Calculated properties

YZnAsO [R-3m]
functional: SevenNet-0 (machine-learned potential)
ΔE_f: -1.83 eV per atom